{"formula": "monoclinic C4 Cr1 Ti2 V1", "sg": "C2/m, no. 12", "case": "biaxially strained by +0.8% in the (100) plane", "xc": "r²SCAN", "a [Å]": 9.866, "unit-cell edge length b [Å]": 2.994, "c lattice constant [Å]": 5.190, "ρ_calc [g/cc]": 5.426, "average nearest-neighbour interatomic distance [Å]": 2.096, "d_min(Ti–first shell) [Å]": 2.143}
{"formula": "orthorhombic Hf1 O8 Ti3", "sg": "Immm, no. 71", "xc": "GGA-PBE", "hole conductivity effective mass (directional harmonic mean) [m_0]": 2.769}
{"formula": "trigonal titanium dioxide", "sg": "P3₂21, no. 154", "case": "biaxially strained by -0.8% in the (0001) plane", "xc": "rev-vdW-DF2", "lowest Γ-point phonon frequency excluding acoustic modes (imaginary reported as negative) [cm^-1]": 132.2}
{"formula": "wurtzite aluminum phosphide", "sg": "P6₃mc, no. 186", "xc": "rev-vdW-DF2", "hole conductivity effective mass (directional harmonic mean) [m_0]": 0.432, "GH [GPa]": 46.66, "Young's modulus E in the Hill approximation [GPa]": 118.0, "C11 [GPa]": 152.2, "C12 [GPa]": 56.35}
{"formula": "orthorhombic palladium monosilicide", "case": "biaxially strained by +1.6% in the (010) plane", "xc": "GGA-PBEsol", "first-shell Pd bond distance (max.) [Å]": 2.914, "out-of-plane strain ε⊥ for the (010) orientation [%]": -2.575}
{"formula": "AgFeF4", "sg": "Cmmm", "case": "-1% uniaxial strain along [100]", "xc": "GGA-PBEsol", "largest on-site spin moment [μB]": 3.959, "strain energy [meV/atom]": 0.631, "applied uniaxial stress (σ > 0 for tension) [GPa]": -1.105}
{"formula": "SnGeSi10", "sg": "Cm", "case": "+2.25% shear strain between [001] and [010]", "xc": "GFN1-xTB (tight binding)", "strain energy [meV/atom]": 1.498, "shear stress [GPa]": 0.936}
{"formula": "monoclinic Ge1 O4 Sn3", "sg": "Cm, no. 8", "case": "at 4 GPa", "xc": "rev-vdW-DF2", "cell volume per atom [Å^3/atom]": 15.5}